DFT results

Formula	Case	Functional	Remark	Result
CHOH adsorbed on Ru(101̄5) already carrying 5.9 C₂H₅ adsorbates per square nanometre	1.35 nm² cell	rev-vdW-DF2	the layer rearranges into a higher form than its reference, and a lower one may exist; the layer has a lower arrangement that the search missed; the search may have missed a lower arrangement of the layer	shortest C–Ru bond length between adsorbate and surface 2.05 Å; carbon–hydrogen bond length in the adsorbate 1.10 Å; carbon–oxygen bond length in the adsorbate 1.39 Å; oxygen–hydrogen bond length in the adsorbate 1.00 Å
CH3 adsorbed on Ru/Si-terminated CsCl-type RuSi(110) precovered with 2.1 tmm per nm²	0.97 nm² cell, tmm: trimethylenemethane	rev-vdW-DF2	-	shortest C–Ru bond length between adsorbate and surface 2.19 Å; carbon–hydrogen bond length in the adsorbate 1.10 Å